First-principles data

crystal, symmetry, case, method, remark, result
Si, -, "Zn interstitial defect (Zn_i), zero net charge", DFT-HSE06, "from a small supercell, whose images affect the defect strongly", Zn-Si bond length (4 nearest Si atoms) 2.45 Å; force constant k of the Zn–Si stretch (4 nearest Si atoms) 4.4 eV/Å²; d(Zn–Si) for the 5th–10th nearest Si atoms 2.75 Å; bond-stretching force constant k between Zn and its 5th through 10th closest Si atoms 1.7 eV/Å²
GaSb, F-43m, "shifted (110) APB, after in-plane rigid-body translation from the ideal structure, repeat period 30 Å", HSE06 on r2SCAN geometries, not checked against measurements; a shift away from the gap comes only from the repetition, computed band gap reduction 0.102 eV; VBM shift relative to the perfect crystal 0.130 eV; CBM shift relative to the perfect crystal 0.028 eV
gas-phase reaction NiCp(NO) → NiCp + NO, -, -, ωB97M-V//PBE0-D3(BJ), not checked against measurements; spin-contaminated, Δ_rH(298 K) 228.9 kJ/mol
gaseous [Be(NMe2)2]2, -, -, PBE0-D3(BJ), -, molecular dipole moment 0.01 D; energy of the highest-lying occupied molecular orbital -5.61 eV; computed E_LUMO − E_HOMO 5.30 eV; ZPE 883.5 kJ/mol; S°(298 K) 570 J/(mol K); strongest IR band position (harmonic) 2955 cm^-1
amorphous phase of In-Ga-Zn-O with 2:1:3 cation stoichiometry, -, "O atom (bonded to 2 In, 1 Ga and 1 Zn at 1.91 to 2.27 Å), quenched, defect-free, sample ID 2", LAK on r2SCAN geometries, such values missed their lab check; a learned potential made the glass, C_Q(¹⁷O) 2.35 MHz
gaseous InH2⁺, -, "singlet, cation of: indium dihydride", ωB97X-D3(BJ), -, Hirshfeld partial charge on indium 1.03 e; Hirshfeld charge per H atom -0.02 e
"dehydrated amorphous SiO2 with 1.4 free OH groups per nm² and strained, exposed Si atoms", -, "MoO2Cl2 adsorbed on a full inhibitor layer of (dimethylamino)trimethylsilane (bound by SiMe3(NMe2) → SiC3H9* + C2H6N*; 0.7 per nm²), supercell area 1.45 nm², p_gas = 10 Pa", transition-state theory on rev-vdW-DF2//r2SCAN+rVV10, not checked against measurements; one patch of a glass that a learned potential made; the slab has a lower form; with estimated vibrations, "lg θ_eq for molecular adsorption at 400 °C, with no reactions considered -7.7"
oxygen vacancy with incorporated nitrogen near the interface between amorphous HfO2 and the amorphous In3GaZn2O8 beneath it, -, "d_int = 2.9 Å (in a-In3GaZn2O8, from interface #1)", HISS, one site in one model; includes a wider rearrangement of the stack; the same calculation in HSE06 missed its lab check, "E(+3/+2) − E_V, with E_V of amorphous In3GaZn2O8 1.72 eV"
"monoclinic ZrO2(-111), hydroxylated (4.5 bridging OH per nm²)", -, "reaction MoCl5 → MoCl4* + Cl* at a full inhibitor layer of trimethoxy(propyl)silane (bound by Si(nPr)(OMe)3 + H* → SiC5H13O2* + CH4O; 2.3 per nm²), supercell area 1.33 nm², p_gas = 10 Pa", transition-state theory on rev-vdW-DF2//r2SCAN+rVV10, "not checked against measurements; a higher saddle may lie on the way; a surface atom is drawn up, over an unknown barrier; from a constrained structure, not a true saddle; other bonds change too; with estimated vibrations", log10 of the backward rate constant (s⁻¹) at 400 °C -4.9
amorphous phase of InGaZnO4 (3 K/ps quench), -, "O atom (bonded to 1 In, 1 Ga and 2 Zn; to 1 Ga and 2 Zn without the defect; 3.94 Å from the defect) at an O vacancy (charge 0; the missing O was bonded to 3 Ga; nearest metals Ga at 1.7 Å, Ga at 1.9 Å, Ga at 2.4 Å, Ga at 2.8 Å and Zn at 3.3 Å)", DFT-r2SCAN, "such values missed their lab check; a learned potential made the glass; the sign means little, as η is near 1", C_Q(¹⁷O) 2.16 MHz; EFG tensor asymmetry 0.91
"N in place of O in the a-Al2O3 stack between Mo(110) electrodes, with an added 6.2 O/nm²", -, "1.0 Å from the outermost atomic plane of the electrode at interface 1, coordinated by 1 Al and 3 Mo, 8.9×10¹³ cm⁻²", LAK, one site in one model; the defect moves or rebonds away from this site; includes a wider rearrangement of the stack; not checked against measurements, "formation energy at the metal gate Fermi level, chemical potentials from N2 and O2 molecules 2.38 eV"
"theta-phase CuAl2, (101)[010] symmetric tilt GB, Si on Cu site", -, solute coverage of one atom per 0.92 nm², RPBE, not checked against measurements; a lower structure of the clean boundary exists, "Rice-Wang strengthening energy per solute atom (positive = strengthening, negative = embrittling), solute in its most stable site on either fracture surface -0.52 eV"
bare Mo(110), -, "surface Mo atom (bonded to 10 Mo, and to Al of the adsorbate; level with the adsorbate-free surface's top heavy atom; one of 3 alike) beside reacted AlHMe2 (split into CH3Al (on Mo), H (on Mo) and CH3 (on Mo)), coverage 0.89 per nm²", r2SCAN+rVV10, other products may be lower, shortest Mo–Mo bond length 2.65 Å; maximum Mo–Mo bond length 3.22 Å; substrate–adsorbate bond distance d(Mo–Al) 2.64 Å
gaseous Ni(OH)(acac), -, name: (acetylacetonato)(hydroxo)nickel, r2SCAN-D4//ωB97X-D3(BJ), not checked against measurements; a ground state's spin is unsure, IP_ad 8.41 eV
an extra Na atom in amorphous ZnSnO3, -, Fermi level at mid-gap, HSE06 on r2SCAN geometries, not checked against measurements; a learned potential made the glass, charge state with the lowest formation energy 1 e
isolated system of one neutral aluminum atom and one neutral cobalt atom, -, lowest-energy electronic state found, scalar-relativistic r2SCAN, -, energy of the highest occupied orbital at an internuclear distance of 1 Å -3.43 eV; energy of the highest occupied orbital at an internuclear distance of 1.1 Å -3.68 eV; energy of the highest occupied orbital at an internuclear distance of 1.2 Å -3.57 eV; energy of the highest occupied orbital at an internuclear distance of 1.3 Å -2.98 eV; energy of the highest occupied orbital at an internuclear distance of 1.4 Å -4.04 eV; energy of the highest occupied orbital at an internuclear distance of 1.5 Å -4.18 eV